Interstitial H in half-Heusler HfPtGe (space group F-43m) was studied in r2SCAN (remark: in a cell of 12 atoms), where its partial atomic volume of a single added H atom equals 1.9 Å^3.

Li2PaCl6 (space group P-31c) was studied in r²SCAN+rVV10, where its volume equals 23.7 Å3/atom.

Ba19Se21 (space group P-1) was studied in r²SCAN+rVV10, where its theoretical E_gap equals 1.46 eV.

Within r2SCAN, Ba2Sc8Mg7Zr16C19 (space group P-3m1) is found to have an enthalpy of formation of -0.74 eV atom⁻¹.

Within r2SCAN, Pr5Th3N8 (space group R-3m) is found to have a bulk modulus B of 157 GPa.

Within HSE06, Ti16Ge8O47Te (space group P1) is found to have a theoretical direct band gap of 3.72 eV, a theoretical band gap in the presence of spin-orbit coupling of 3.70 eV, a crystallographic density Dx of 2.65 g/cm³ and an energy relative to the most stable decomposition products of 65 meV atom⁻¹.

Mg2ZnO3 (space group Cmcm) was studied in HSE06, where its volume equals 9.4 Å3/atom.

Y4Sb3O (space group C2/m) was studied in r2SCAN, where its crystallographic density Dx equals 5.87 g/cm³, its energy relative to the most stable decomposition products equals 307 meV atom⁻¹, its cohesive energy (E_coh) equals 4.93 eV atom⁻¹ and its total density of states (TDOS) at EF equals 0.27 per eV per atom.